Calculated properties

1. RhF5 adsorbed on Si-terminated MnP-structured RhSi(011) (b < a < c) precovered with 7.6 F nm⁻², A = 1.58 nm²: rev-vdW-DF2 (remark: the surface itself rearranges; the layer rearranges into a higher form than its reference, and a lower one may exist; an adsorbed state may be short-lived; the search may have missed a lower arrangement of the layer) minimum bond length from adsorbed-species rhodium to surface silicon 2.67 angstrom, nearest-neighbor distance from adsorbate Rh to surface Rh 2.70 angstrom, minimum bond length from adsorbed-species fluorine to surface rhodium 2.25 angstrom, minimum bond length from adsorbed-species fluorine to surface silicon 1.68 angstrom, longest Rh–F bond in the adsorbed species 2.21 angstrom